Simulation summary

Ni at the Σ3(112)[1-10] symmetric tilt GB in fcc Rh, substitutional solute on the Rh site, 1.41 atoms nm⁻² | LDA + Landauer transport (remark: the same calculation in r2SCAN missed its lab check on pure metals' clean boundaries; what a magnetic solute adds depends strongly on the functional; the functionals differ on the solute's moment; may not be converged; its magnetic state is unsure) | spin-up resistance-area product: 0.785 fΩ m² | spin-down resistance-area product: 0.785 fΩ m²